Task: estimate the transition-state theory on r2SCAN+rVV10 result for the etch step (*Si)Ge(OH)3 + H2O(g) → *SiH + Ge(OH)4(g) (H2O breaking the last Ge-Si back bond) on Si(111) with one H bonded to every outermost Si atom (1.15 nm² slab cell) (remark: this method missed its lab check on barriers).
Answer: log10(rate/s⁻¹) per free site, from the gas at 1 Torr and 25 °C -22.7, log10(rate/s⁻¹) per free site, from the gas at 1 Torr and 250 °C -12.3, log10(rate/s⁻¹) per free site, from the gas at 1 Torr and 600 °C -6.6, log10 of the rate coefficient in s⁻¹ for crossing the activation barrier from the adsorbed state, 25 °C -19.7, log10 of the rate coefficient in s⁻¹ for crossing the activation barrier from the adsorbed state, 250 °C -6.2 and log10 of the rate coefficient in s⁻¹ for crossing the activation barrier from the adsorbed state, 600 °C 0.9

Task: estimate the transition-state theory on rev-vdW-DF2//r2SCAN+rVV10 result for the reaction O-H* + BMe3 → O-BMe2* + CH4 (first ligand exchange) on α-cristobalite SiO$_2$(101) slab with 4.9 single Si–OH groups per square nanometer of surface (A$_{cell}$ = 1.63 nm²) (remark: r2SCAN+rVV10 missed its lab check on barriers).
Answer: log10(r/s⁻¹) per free site from the gas at 1 Torr and 100 °C -6.7, log10(r/s⁻¹) per free site from the gas at 1 Torr and 200 °C -5.3, log10(r/s⁻¹) per free site from the gas at 1 Torr and 300 °C -4.3, log10(r/s⁻¹) per free site from the gas at 1 Torr and 400 °C -3.6, log10(k$_f$/s⁻¹) at 100 °C starting from the adsorbed pre-reaction complex 0.4 and log10(k$_f$/s⁻¹) at 200 °C starting from the adsorbed pre-reaction complex 2.7